First-principles data

formula & space group & experimental value & theory & compression modulus [GPa] \\
\hline
Ag2 Er1 La1 Si2 & P-3m1, #164 & - & PET-OMat-S (machine-learned potential) & 80 \\
CsTlCd2Sb2 & P-3m1 & - & MACE-MPA-0 (machine-learned potential) & 20 \\
Bi1 O6 Sr3 & R-3, #148 & - & MACE-MPA-0 (machine-learned potential) & 68 \\
Al2 As7 Ga4 In1 & R3m, #160 & - & MACE-MPA-0 (machine-learned potential) & 65 \\
Cd6SSeTe4 & Cm & - & Stillinger-Weber (force field) & 28 \\
Cl6 Ti1 Zn1 & Fm-3m, #225 & - & DFT-PBEsol & 47 \\
Cl & P2$_{1}$/c, #14 & Cl2 (solid, Cmce): bulk modulus 14.2 GPa & rev-vdW-DF2 & 10 \\
Al4 Co1 Gd1 & Cmcm, #63 & - & PET-OMat-S (machine-learned potential) & 87 \\